We ran r2SCAN+rVV10 on InPS4 [I-4] and found that its formation energy from the elements is -0.5 eV per atom.

When Zn2MgSe3 [Imm2] is calculated with HSE06, the formation energy from the elements is -1.0 eV per atom.

We ran r2SCAN on MnLu8Ge3O20 [P1] and found that its formation energy from the elements is -3.1 eV per atom.

We ran r2SCAN on Fe64PdSi63 [Pm-3m] and found that its formation energy from the elements is -0.3 eV per atom.

When Rh2HfMg [P4/mmm] is calculated with r2SCAN, the formation energy from the elements is -0.9 eV per atom.

When AuBiO3 [Pnma] is calculated with r2SCAN+rVV10, the formation energy from the elements is -0.8 eV per atom.

When Ni2V2NbTa [Amm2] is calculated with r2SCAN, the formation energy from the elements is -0.2 eV per atom.

We ran r2SCAN on HgMgSe2 [I-42d] and found that its formation energy from the elements is -0.9 eV per atom.